Computed values

lithium beryllium hydride Li$_2$BeH$_4$ (space group Pna2$_1$, #33), spin-restricted / r²SCAN / formation enthalpy -0.33 eV per atom
Ba3Pb5S8 (space group R3m) / r²SCAN / average electron effective mass 0.41 m_e
ScSeBr (space group P2$_1$/m, #11) / HSE06+D3 / total magnetic moment per atom 0.00 μB per atom
Ra$_2$AgBi intermetallic (space group Fm$\bar{3}$m, #225), carriers: holes / PBEsol, with HSE06's band energies / hole mobility along the highest-mobility axis (full matrix elements) 190 cm²/(V s) / weighted hole mobility μ(m*$_{DOS}$/m$_e$)^(3/2) 310 cm²/(V s) / hole transport lifetime τ$_{tr}$ 30 fs / abs(S) at n$_h$ = 10¹⁸ cm⁻³ (same model) 490 μV/K / acoustic-phonon contribution to the hole resistivity, to the nearest 5% 5 % / density of states effective mass m*$_d$ of holes from HSE06 bands 1.38 m_e
BeP$_2$N$_4$ (space group R$\bar{3}$, #148) / optB86b-vdW / formation enthalpy -0.81 eV per atom
Ru$_4$La$_2$BP$_3$ (space group P4mm, #99) / r²SCAN / mass per unit volume 7.59 g/cc / ΔE vs. competing phases 4 meV per atom / atomisation energy per atom 5.96 eV per atom / total density of states (TDOS) at E$_F$ 0.54 per eV per atom
lanthanum nitride LaN$_2$ (space group C2/c, #15) / r²SCAN / mass per unit volume 6.25 g/cc / ΔE vs. competing phases -16 meV per atom / total density of states (TDOS) at E$_F$ 0.49 per eV per atom
In$_2$BN (space group Pma2, #28) / r2SCAN+rVV10 / largest principal plasma frequency 7.79 eV / plasma frequency anisotropy (ω$_p$,max − ω$_p$,min) 6.97 eV
RbSrI3 (space group R-3c) / r2SCAN+rVV10 / volume per atom 48.0 Å³ per atom
GaRbSbH (space group P3m1, #156) / a fit to the RPA's screening (on r2SCAN's bands) / screening parameter 1.09 Å⁻¹
TlLaS2 (space group R-3m) / r2SCAN+rVV10 / calculated bandgap 2.24 eV
thorium copper phosphide ThCu$_2$P$_2$ (space group Pnma, #62), temperature: 300 / Boltzmann equation in PET-MAD, on a structure that the potential relaxed and DFT didn't / MLIP-BTE fraction of phonon thermal conductivity arising from intermode tunneling at 300 K 5 % / relative contribution of four-phonon processes to the scattering of heat-carrying modes at 300 K, from the Boltzmann transport equation with a machine-learned potential 13 % / mean free path above which phonons carry half of the heat at 300 K (Boltzmann transport, machine-learned potential) 31.9 nm